First-principles data

Q: What does PBEsol on r2SCAN geometries give for dissolved Ni in B2 Zr1 in No. 191 (rich limits from the elemental reference phases or the onset of spontaneous vacancy formation, neglecting secondary compound phases) (remark: the same calculation in r2SCAN missed its lab check; may not be converged with the cell's size; this route is in doubt)?
A: The activation energy for Zr-vacancy-mediated diffusion at equilibrium under Zr-rich conditions, referenced to the most stable site is 14.33 eV and the equilibrium activation energy for diffusion by the Zr vacancy mechanism, relative to its most stable site (B-rich limit) is 6.81 eV.